Computed values

formula & case & method & remark & segregation-induced change in GB specific resistance [fΩ m²] & AR [fΩ m²] & average electron reflection coefficient [%] & ballistic Landauer conductance per unit area [×10¹⁵ S/m²] \\
\hline
H at the Σ9 (221)[1-10] symmetric tilt grain boundary in fcc Ir & interstitial, 2.25 solute atoms per nm² & r2SCAN + Landauer transport & this method missed its lab check on pure metals' clean boundaries; may not be converged & 0.024 & 0.659 & 56.4 & 0.8554 \\
Mo at the symmetric Σ9 (114)[1-10] tilt GB in W (bcc) & substitutional solute on the W site, 2.35 atoms nm⁻² & PBEsol with spin–orbit coupling + Landauer transport & the same calculation in r2SCAN missed its lab check on pure metals' clean boundaries; may not be converged & -0.030 & 1.57 & 55.9 & 0.3565 \\